* NaNb12C9S6 (space group P-31m): DFT-r2SCAN K0 94 GPa
* Ru8CsSi6As2 (space group P4/mmm): DFT-r2SCAN K0 103 GPa
* As2Te2S (space group R-3m): r2SCAN+rVV10 K0 37 GPa
* Zr2Si2AsSe (space group P4/nmm): DFT-r2SCAN K0 113 GPa
* LiCo3O6 (space group C2/m): DFT-r2SCAN K0 86 GPa
* corundum-type In2O3 (space group R-3c): DFT-r2SCAN K0 176 GPa; vs measured: bulk modulus = 215.1 GPa (hexagonal)
* NaTiW3Si8N16 (space group P-6m2): r2SCAN+rVV10 K0 113 GPa
* WSc6O12 (space group R-3): DFT-r2SCAN K0 181 GPa
* Os10Ta3Hf2Sc5 (space group Immm): DFT-r2SCAN K0 233 GPa
* Ruddlesden-Popper Zr2Ba3S7 (space group P4_2/mnm): r2SCAN+rVV10 K0 66 GPa
* InCsSe2 (space group C2/c): r2SCAN+rVV10 K0 15 GPa
* Zr3SiN (space group Cmcm): DFT-r2SCAN K0 170 GPa
* MoTbSr2O6 (space group C2/m): r2SCAN+U K0 147 GPa
* Ga2Mn2S5 (space group P-3m1): r2SCAN+rVV10 K0 47 GPa
* PtMo2W6Ta8C8N7 (space group P-6m2): DFT-PBEsol K0 366 GPa
* Ti2TaC3 (space group P-3m1): DFT-r2SCAN K0 285 GPa
* VO2F (space group C2/c): r2SCAN+U+rVV10 K0 34 GPa
* WO3 (space group P2/c): DFT-r2SCAN K0 69 GPa; vs measured: WO3 (P21/c): bulk modulus = 27 GPa
* Al5Ga2RbO2N6 (space group Cmc2_1): r2SCAN+rVV10 K0 138 GPa
* Cu5LiNa4O6F2 (space group P2_1/m): DFT-r2SCAN K0 43 GPa
* MgNH2F (space group Pmm2): DFT-r2SCAN K0 29 GPa
* Ni20Mo3B6 (space group Imm2): DFT-r2SCAN K0 262 GPa
* W2TaScC4 (space group Pnma): DFT-r2SCAN K0 320 GPa
* V13O16 (space group I-42m): r2SCAN+U K0 178 GPa
* ErAuSn (space group P63mc): DFT-r2SCAN K0 89 GPa
* Hf3Si4Se2 (space group I4/mmm): r2SCAN+rVV10 K0 102 GPa
* Pt5SnP (space group P4/mmm): DFT-r2SCAN K0 220 GPa
* MgLaSi (space group Pnma): DFT-r2SCAN K0 59 GPa
* BPO4NH3 (space group P1): r2SCAN+D4 K0 43 GPa
* GaNi6Ge2Sb (space group P2_1/c): DFT-r2SCAN K0 161 GPa
* La2Ba3GeS4 (space group Cm): DFT-r2SCAN K0 49 GPa
* YAl2N3 (space group Cmc21): DFT-r2SCAN K0 176 GPa